## Al₂CuPtRu₂ [Cmmm]
BLYP results
E_form: -0.49 eV atom⁻¹

## B₂Rh₂Sr [Fddd], point defect Ba_Sr, sublattice concentration 1/8
r2SCAN+SOC results
substitution energy E_sub: 0.65 eV

## Cu₃Pd₃Pt [R-3]
PBEsol+DMFT results
largest local d moment surviving at long times in the paramagnet: 0.052 Bohr magnetons
maximum instantaneous local moment of a d shell: 0.652 Bohr magnetons
quasiparticle mass renormalization: 1.040

## CoPt₂(001) surface [Cmcm], d_slab = 3.8 Å
PBEsol+SOC results
density of states N(E) averaged over approximately EF ± 0.2 eV: 1.601 states/eV per atom
maximum spin magnetic moment on a single atom: 1.993 Bohr magnetons
largest absolute orbital contribution to an atom's magnetic moment: 0.107 Bohr magnetons

## Al₂GaIn₇P₈Sb₂ [Pm]
MS0 results
remark: doubtful: it includes the strain energy of another functional's geometry
E_form: -0.27 eV atom⁻¹

## Cl₃Hg₈IN₄ [P-3m1]
PET-OMat-S (machine-learned potential) results
E_form: 0.12 eV atom⁻¹

## SrLa4Pt4 [I4/m], (100) surface, 19.1 Å film
BEEF-vdW results
remark: doubtful: it includes the strain energy of another functional's geometry
surface formation energy: 0.67 J m⁻²

## HfTi3Cr2Si4 [Amm2]
optB86b-vdW results
theoretical energy band gap: 0.00 eV

## Al₆CoNi₂Ru₃ [Amm2], neutral point defect V_Ru (next to 8 Al, 1 Ni and 5 Ru), simulation box of 24 atoms
r²SCAN results
average outward relaxation of the first-neighbor shell around the defect: -0.007 angstrom
maximum displacement of a host atom from its unrelaxed position: 0.046 angstrom

## AuCu₄Pt₄ [Imm2]
EAM (force field) results
bulk modulus K: 190 GPa

## CsPdRbSe₂(100) surface [Imm2], d_slab = 15.3 Å
rev-vdW-DF2 results
theoretical energy band gap: 0.00 eV

## Au₂Ga₄Sr₃ [C2/m]
GGA-PBEsol results
density of states N(E) averaged over approximately EF ± 0.2 eV: 0.485 states/eV per atom
G_Hill: 23.89 GPa
Young's modulus E in the Hill approximation: 60.29 GPa
VRH Poisson's ratio: 0.262
aggregate compressional wave velocity VP: 3.203 km s⁻¹
polycrystalline transverse sound velocity: 1.819 km s⁻¹

## Co₄Ga₃Ge [R3], point defect As_Ge, sublattice concentration 1/4
GGA-PBEsol results
density of states N(E) averaged over approximately EF ± 0.4 eV: 0.854 states/eV per atom
DOS spin polarization near EF: -28.69 %
maximum spin magnetic moment on a single atom: 0.650 Bohr magnetons

## Al₂AuLaPt(100) surface [P4/nmm], d_slab = 6.6 Å
r²SCAN results
average nearest-neighbor distance: 2.659 angstrom
film thickness t from the outermost nuclear positions: 4.625 angstrom
minimum nearest-neighbour distance: 2.459 angstrom

## SrAg4In8 [C2/m], neutral H interstitial, 26-atom cell
r2SCAN+SOC results
density of states N(E) averaged over approximately EF ± 0.4 eV: 0.299 states/eV per atom

## Li2CeN2 [P-3m1], O substituting for N, 1 in 12
GGA-PBEsol results
lattice parameter along the a axis: 3.554 angstrom
c lattice constant: 5.416 angstrom
average distance from the impurity site to the 7 nearest atoms: 2.290 angstrom
volume change per atom: 0.117 %